Task: estimate the PET-OMAD-S+D3(BJ) (machine-learned potential) result for In5GaSe3S3 (space group P3m1) (+1.5% biaxial strain in the (0001) plane).
Answer: average volume per atom 25.7 Å3/atom

Task: estimate the HSE06+D3(BJ) result for Ga₂Ag₂S₃Te (space group No. 156).
Answer: average volume per atom 22.2 Å3/atom